Calculated properties

GGA-PBEsol predicts that ScInGaN3 (Cm) (-1.6% biaxial strain in the (100) plane) has a longest Ga–neighbour distance in the first coordination sphere of 2.010 angstrom and a strain perpendicular to the (100) plane of 1.539 %.
GGA-PBEsol gives Ga3NPAs (Cm) (-2% biaxial strain in the (001) plane) a longest Ga–neighbour distance in the first coordination sphere of 2.404 angstrom and a strain perpendicular to the (001) plane of 1.694 %.
GGA-PBEsol predicts that Ga3AlN4 (Cm) (-3% uniaxial strain along [001]) has a longest Ga–neighbour distance in the first coordination sphere of 1.956 angstrom and a ⟨ε⊥⟩ of 0.764 %.
GGA-PBE predicts that InGaAlN3 (Cm) (+3% uniaxial strain along [100]) has a longest Ga–neighbour distance in the first coordination sphere of 2.048 angstrom and a ⟨ε⊥⟩ of -0.746 %.
GGA-PBEsol gives Al2Ga4N3P3 (Cm, #8) (-3% biaxial strain in the (100) plane) a longest Ga–neighbour distance in the first coordination sphere of 2.344 angstrom and a strain perpendicular to the (100) plane of 2.575 %.
GGA-PBE gives Ga3As2Sb (Cm) (+0.8% uniaxial strain along [001]) a longest Ga–neighbour distance in the first coordination sphere of 2.672 angstrom and a ⟨ε⊥⟩ of -0.180 %.
GGA-PBEsol gives GaN7Sc6 (Immm, #71) a longest Ga–neighbour distance in the first coordination sphere of 2.233 angstrom.
GGA-PBEsol gives As3BiGa3In (Amm2, #38) a longest Ga–neighbour distance in the first coordination sphere of 2.698 angstrom.
r²SCAN predicts that GaIn2SeTe2 (Immm, #71) (+3% uniaxial strain along [010]) has a longest Ga–neighbour distance in the first coordination sphere of 3.146 angstrom and a ⟨ε⊥⟩ of -0.634 %.
r²SCAN predicts that Al2Ga2O8Si (Cm, #8) (+0.75% biaxial strain in the (001) plane) has a longest Ga–neighbour distance in the first coordination sphere of 2.157 angstrom and a strain perpendicular to the (001) plane of -0.461 %.
GGA-PBEsol gives Ga3AlO6 (Cm) (-1.5% biaxial strain in the (001) plane) a longest Ga–neighbour distance in the first coordination sphere of 2.044 angstrom and a strain perpendicular to the (001) plane of 1.008 %.
GGA-PBEsol gives In4Ga2P3Sb3 (Cm) (+1.6% biaxial strain in the (001) plane) a longest Ga–neighbour distance in the first coordination sphere of 2.680 angstrom and a strain perpendicular to the (001) plane of -1.378 %.
GGA-PBE gives Ga3Al3N5As (Cm) (-1% biaxial strain in the (010) plane) a longest Ga–neighbour distance in the first coordination sphere of 2.044 angstrom and a strain perpendicular to the (010) plane of 0.776 %.
r²SCAN gives As5Ga3In3P (Pmm2, #25) (+0.75% uniaxial strain along [001]) a longest Ga–neighbour distance in the first coordination sphere of 2.494 angstrom and a ⟨ε⊥⟩ of -0.249 %.
GGA-PBEsol gives Al2AsGa2P3 (Pm, #6) (at 2 GPa) a longest Ga–neighbour distance in the first coordination sphere of 2.426 angstrom and a volumetric strain of -2.299 %.
r²SCAN predicts that Ga4Na9 (Cmcm, #63) (+2% biaxial strain in the (001) plane) has a longest Ga–neighbour distance in the first coordination sphere of 2.467 angstrom and a strain perpendicular to the (001) plane of -0.261 %.